Task: estimate the r²SCAN result for an O atom (bonded to 1 In, 1 Ga and 2 Zn; 3.85 Å from the defect) at interstitial H (charge +1; as a hydroxyl; nearest metals Ga at 2.4 Å, In at 2.7 Å, Zn at 2.9 Å, In at 2.9 Å and Zn at 3.2 Å) in underdense amorphous InGaZnO<sub>4</sub> of density 4.75 g/cm³ (remark: such values missed their lab check; a learned potential made the glass).
Answer: ¹⁷O NMR quadrupolar coupling parameter C_Q 2.76 MHz and quadrupolar asymmetry parameter η<sub>Q</sub> 0.86

Task: estimate the PBEsol ΔSCF on r2SCAN+rVV10 geometries result for a C atom (in C12H33N4Zr; bonded to 2 H, N and C; C-N 1.45 Å, C-C 1.53 Å; one of 3 alike) of reacted Zr(NEtMe)4 (turned into C12H33N4Zr (with H from the slab, on O)) on OH-terminated α-quartz SiO<sub>2</sub>(0001) with 9.7 OH nm⁻² as geminal silanols (θ = 0.70 nm⁻²) (remark: its lab check passed, but had no case like this; other products may be lower).
Answer: C 1s binding energy (referenced to the vacuum level of the adsorbate-free surface, calibrated to one measured line) 290.71 eV